When an O atom (bonded to 2 Si at 1.62 to 1.65 Å with an angle of 119°; 5.2 Å from the defect's centre; 1.2 Å into the amorphous SiO2 from the interface) at an O vacancy (charge -2; 2.5 Å into the monoclinic HfO2 from the interface) in a stack of monoclinic HfO2(001) on amorphous SiO2 is calculated with HSE06 ΔSCF (remark: atoms' shifts narrowly missed their lab check; one small model of the interface; includes this model's interface dipole), the core-level O 1s binding-energy shift (relative to the mean line inside the monoclinic HfO2 without the defect) is 0.82 eV.
When an O atom (bonded to H and C) of gaseous acetic acid (AcOH) (free gas-phase molecule) is calculated with CCSD(T) with a fixed core hole on r2SCAN+rVV10 geometries, the core-level O 1s binding-energy shift (relative to O bonded to 2 H in gaseous H2O) is 0.32 eV.